DFT results

| crystal | symmetry | theory | remark | result |
|---|---|---|---|---|
| ZrMo₃Ga₂C₂ | P3m1 | hybrid DFT (HSE06) | doubtful: it includes the strain energy of another functional's geometry | heat of formation -0.33 eV atom⁻¹ |
| Sc₆Sn₂O | Fm3̄m | MGGAC | - | theoretical band gap Eg 0.00 eV |